First-principles data

At the r2SCAN meta-GGA level, O vacancy near the amorphous Al₂O₃/amorphous InGa₃Zn₂O₈ interface (3.2 Å into the amorphous Al2O3 from interface 1, at a site bonded to 4 Al, Fermi level at the VBM of amorphous InGa3Zn2O8, against O2 molecules) (remark: one site in one model; a lower structure may be missing; not checked against measurements) shows a formation energy (q = +2) of 0.46 eV.